Calculated properties

Compound & Space group & System & Functional & Remark & Result \\
\hline
MgSnIn₄S₈ & R3m & - & r2SCAN & - & cell length a 7.794 Å; unit-cell edge length c 18.95 Å \\
ZrPdSi & Pnma & silicon-site gallium, 1 out of 8 & r2SCAN & - & cell length a 6.642 Å; b lattice parameter 3.908 Å; unit-cell edge length c 7.638 Å; doped-site bond distance d_avg, averaged over the 9 nearest neighbours 2.709 Å; atomic volume change ΔΩ/Ω0 0.683 % \\
CrRuIr6 & P4/mmm & Ni substituting for Ru, 1 in 4 & r2SCAN & doubtful & cell length a 5.391 Å; unit-cell edge length c 3.817 Å; doped-site bond distance d_avg, averaged over the 12 nearest neighbours 2.701 Å; atomic volume change ΔΩ/Ω0 -0.556 % \\
GdAl₂Si₂ & P3̄m1 & gadolinium-site calcium, 1 out of 6 & PBEsol & - & cell length a 4.171 Å; unit-cell edge length c 6.607 Å; doped-site bond distance d_avg, averaged over the 6 nearest neighbours 2.967 Å; atomic volume change ΔΩ/Ω0 0.502 % \\
ZrNbRu₂ & Fm3̄m & - & r2SCAN & - & cell length a 6.413 Å \\
scandium monotelluride (ScTe) & P6₃/mmc & scandium-site lead, 1 out of 16 & r2SCAN & - & cell length a 4.155 Å; unit-cell edge length c 13.93 Å; doped-site bond distance d_avg, averaged over the 6 nearest neighbours 3.109 Å; atomic volume change ΔΩ/Ω0 2.516 % \\
ZrCoNiZn & F4̄3m & - & r2SCAN & - & cell length a 6.018 Å; mass density 8.359 g/cm^3; mean distance to the closest neighbouring atom 2.606 Å; shortest interatomic distance 2.606 Å \\
Ni3InSn2 & P6/mmm & Ga substituting for In, 1 in 6 & r2SCAN & - & cell length a 5.249 Å; unit-cell edge length c 4.239 Å; doped-site bond distance d_avg, averaged over the 6 nearest neighbours 2.545 Å; atomic volume change ΔΩ/Ω0 -0.842 % \\